Calculated properties

Task: estimate the r²SCAN with HSE06 band edges result for PtSn4 on Ge(001) (remark: this method failed its lab check).
Answer: electron barrier height 0.68 eV and hole barrier height -0.02 eV

Task: estimate the r²SCAN with HSE06 band edges result for MgIn/BAs(001) (remark: this method failed its lab check).
Answer: electron barrier height 1.40 eV and hole barrier height 0.36 eV

Q: What does r²SCAN with HSE06 band edges give for OsO2 on AlGaSb2(001) (remark: this method failed its lab check)?
A: The electron barrier height is 0.58 eV and the hole barrier height is 0.26 eV.

Task: estimate the r²SCAN with HSE06 band edges result for Y5Si3/Si(100), with segregated Zr (remark: this method failed its lab check).
Answer: electron barrier height 0.16 eV and hole barrier height 0.96 eV

Q: What does r2SCAN give for gold contact on InP, Au(001)/InP(001), with beryllium on the indium site at the interface (impurity sheet density 1.43×10¹⁴ cm⁻²) (remark: an idealized interface; this method failed its lab check on Si and Ge)?
A: The n-type Schottky barrier ΦBn is 0.83 eV and the ΦBp is 0.20 eV.

Q: What does HSE06 give for Ti in place of Ni at the interface of NiSi0.5Ge0.5(10-1) on Si0.5Ge0.5(111) (1.88×10¹⁴ per cm²) (remark: a lone dopant may differ; an idealized interface; the same calculation in r2SCAN failed its lab check)?
A: The n-type Schottky barrier ΦBn is 0.69 eV and the ΦBp is 0.23 eV.

Task: estimate the r²SCAN+rVV10 with HSE06 band edges result for P63/mmc Tl(10-10) on Fm-3m KF(100) (remark: this method failed a lab check: a barrier's change between two metals on one substrate).
Answer: electron barrier height 3.27 eV and hole barrier height 5.13 eV

Q: What does r²SCAN with HSE06 band edges give for Nb3Au/c-BN(001) (remark: this method failed its lab check)?
A: The electron barrier height is 3.51 eV and the hole barrier height is 2.27 eV.

Task: estimate the r²SCAN+rVV10 with HSE06 band edges result for tetragonal TiAl(110) on top of cubic AlP(110) (remark: this method failed a lab check: a barrier's change between two metals on one substrate).
Answer: electron barrier height 0.57 eV and hole barrier height 1.69 eV

Task: estimate the r²SCAN+rVV10 with HSE06 band edges result for P-6m2 MoP(10-10) on P42/nmc ZrO2(001) (remark: this method failed a lab check: a barrier's change between two metals on one substrate).
Answer: electron barrier height 1.45 eV and hole barrier height 4.25 eV

Q: What does r²SCAN with hybrid band edges give for amorphous Ca0.6Si0.4O1.4 on GaN (remark: a learned potential made the glass; this method failed a lab check: barrier for electrons)?
A: The conduction-edge offset (Ca0.6Si0.4O1.4 relative to GaN) is 2.46 eV.

Task: estimate the r²SCAN with HSE06 band edges result for TiGe2 on CdSe(000-1) (remark: this method failed a lab check: a barrier's change between two contacts on one III–V crystal; this method failed a lab check: a barrier's change between two nitrides or other such compounds on Si or Ge).
Answer: electron barrier height 0.31 eV and hole barrier height 1.10 eV